First-principles data

1. O_i defect in amorphous In-Zn oxide, cation ratio In:Zn = 5:1, site relaxing to a peroxide at q = 0, first O: d(O–In) = 2.11, 2.27 Å, second O: d(O–Zn) = 2.15 Å, d(O–In) = 2.23, 2.23 Å: HISS (remark: a learned potential made the glass; not checked against measurements, and a related check on crystals missed; a single hole may be bound too weakly; one site in one model) transition level below conduction band (0/-1) -0.26 eV, transition level below conduction band (-1/-2) 1.64 eV, transition level above valence band (0/-1) 3.07 eV, transition level above valence band (-1/-2) 1.17 eV
2. orthorhombic-phase (100) Hf0.5Zr0.5O2 on top of a-SiO2, Hf atom (bonded to 8 O at 2.07 to 2.51 Å; 1.1 Å into the orthorhombic Hf0.5Zr0.5O2 from the interface) in a stack: HSE06 ΔSCF (remark: atoms' shifts narrowly missed their lab check; one small model of the interface; the alloy is an ordered stand-in; the frozen core made Hf's shifts 21% too large in test molecules) core-level Hf 4f binding-energy shift (relative to the mean line inside the orthorhombic Hf0.5Zr0.5O2) 0.41 eV